Calculated properties

[dielectric-dependent range-separated hybrid r2SCAN] Se-substitutional Ge in freestanding ML 2H-WSe₂ (remark: such values missed their lab check): transition level above valence band (-1/-2) = 2.42 eV, transition level below conduction band (-1/-2) = 0.16 eV, transition level relative to the vacuum level (-1/-2) = -3.35 eV
[r2SCAN meta-GGA] GaN (gallium(III) nitride), Mn-for-Ga substitution, net spin 2 μB at charge +2 and 3 μB at charge +1 (remark: this method missed its lab check): transition level above valence band (+2/+1) = 0.39 eV, transition level below conduction band (+2/+1) = 1.98 eV
[r2SCAN+rVV10 + spin-orbit coupling] Ta on Mo's site beside a vacancy of Te in free-standing monolayer 2H-MoTe2 (remark: such values missed their lab check): transition level above valence band (0/-1) = 0.33 eV, transition level below conduction band (0/-1) = 0.71 eV, transition level relative to the vacuum level (0/-1) = -4.62 eV, transition level above valence band (-1/-2) = 1.57 eV, transition level below conduction band (-1/-2) = -0.53 eV, transition level relative to the vacuum level (-1/-2) = -3.38 eV
[HSE06 on r2SCAN geometries] extra Ru atom in fluorosilicate glass (SiOF) with 7% F, mean over cells' lowest sites (remark: not checked against measurements; the glass is a bond-switching model; inside a band): transition level above valence band (+3/+2) = -0.64 eV
[r2SCAN+rVV10 with HSE06 band edges + a polaron self-interaction correction] cristobalite-like GeSe2 in I-42d, In on Ge's site (remark: may be too deep; this method missed its lab check): transition level above valence band (0/-1) = 0.43 eV, transition level below conduction band (0/-1) = 1.94 eV
[HSE06 hybrid DFT] β-trisilicon tetranitride in P6₃/m, No. 176, Nb-for-Si substitution, net spin 1 μB at charge -2 and 0 μB at charge -3 (remark: one charge is never the lowest (negative U)): transition level above valence band (-2/-3) = 5.72 eV, transition level below conduction band (-2/-3) = 0.04 eV
[r2SCAN with HSE06 band edges] Aurivillius-phase SrBi2Ta2O9 in Cmc21, Ga on Bi's site (remark: a charge may not be stable; a lower state may be missing; the host's gap is unsure): transition level above valence band (0/-2) = 3.58 eV, transition level below conduction band (0/-2) = 0.19 eV
[DD-r2SCAN] anatase titania in I4₁/amd, No. 141, vanadium-for-Ti substitution, in its lowest form at each charge (remark: not checked against measurements): transition level above valence band (+1/0) = 2.22 eV, pressure coefficient of the transition level's height above the valence band (+1/0) = 5 meV/GPa, pressure coefficient of the transition level's depth below the conduction band (+1/0) = -7 meV/GPa
[HSE06 + a hydrogenic model with r2SCAN's band mass] AlAs (aluminium arsenide), Li interstitial defect (remark: a lower state may be missing; this method missed its lab check): transition level above valence band (+1/0) = 2.05 eV, transition level below conduction band (+1/0) = 0.04 eV
[DD-r2SCAN] monoclinic hafnium dioxide in P2₁/c, No. 14, Ir-for-Hf substitution, net spin 1 μB at charge 0 and 0 μB at charge -1: transition level above valence band (0/-1) = 3.03 eV, transition level below conduction band (0/-1) = 3.55 eV
[DD-r2SCAN] HfZrO4 in Pc, Pt on Hf's site, net spin 1 μB at charge -1 and 0 μB at charge -2, in a metastable form at charge -2: transition level above valence band (-1/-2) = 3.48 eV, transition level below conduction band (-1/-2) = 2.85 eV
[HSE06 hybrid DFT] Si (elemental silicon), Mo interstitial defect (remark: a lower state may be missing; less sure for a partly filled d or f shell; this method missed its lab check): transition level above valence band (+1/0) = 0.31 eV, transition level below conduction band (+1/0) = 0.83 eV [measured: Si (Fd-3m): defect level above the valence band = 0.28 eV (single crystal, for Mo, single donor, interstitial Mo, average of several groups' results)]
[HSE06 hybrid DFT] tetragonal lead titanium oxide, Si interstitial defect (remark: a lower state may be missing; the host's gap is unsure; this method missed its lab check): transition level above valence band (+4/+3) = 2.24 eV, transition level below conduction band (+4/+3) = 0.90 eV
[G0W0@r2SCAN + r2SCAN relaxation energies] tetragonal zirconium oxide, Ti interstitial defect (remark: a lower state may be missing; less sure for a partly filled d or f shell; a charge may not be stable; the host's gap may be too narrow; not converged with the cell's size; not checked against measurements): transition level above valence band (+1/0) = 4.29 eV
[HSE06 hybrid DFT] hexagonal lanthanum(III) oxide, C-for-La substitution (remark: r2SCAN misplaces the host's 4f levels; the host's gap may be too narrow; this method missed its lab check): transition level above valence band (+1/-1) = 4.00 eV, transition level below conduction band (+1/-1) = 1.28 eV
[HSE06 hybrid DFT] Al adatom on freestanding monolayer 1T-ZrSe₂ (remark: a shallow level, mostly set by the cell's size; depends on the cell's size; such values missed their lab check): transition level above valence band (+1/0) = 1.00 eV, transition level below conduction band (+1/0) = 0.21 eV, transition level relative to the vacuum level (+1/0) = -5.18 eV